First-principles data

Q: What does ωB97M-V/SMD//B3LYP-D4 give for the intermediate in the aqueous cleavage of the Sn-N bond of Sn(OH)3-NHSn(OH)3 (a cluster model of the oxidised surface of a nitride of Sn) by HF with H3O⁺ (3 further explicit waters, etchant at 1 mol/L, its parts already together, a path on which the metal first binds the new group; at this point: with the bond whole and a new group other than water on the metal)?
A: The Sn–N(leaving group) Wiberg bond index is 0.50, the IAO partial charge of the central Sn is 1.99 e, the charge of the departing N atom in the intrinsic atomic orbital basis is -0.94 e and the new-bond Sn–F Wiberg index is 0.47.

Task: estimate the TASK on r²SCAN geometries result for InGaZnO4 (R3m) with Zr on 25% of the Zn sites (3.1×10²¹ cm⁻³) (crystal with Ga and Zn in separate layers, periodic array of neutral dopants, at the undoped r2SCAN lattice, no spin-orbit coupling) (remark: not checked against measurements).
Answer: penetration of the Fermi level into the conduction band of the impurity-free host with as many electrons in a uniform positive background 2.687 eV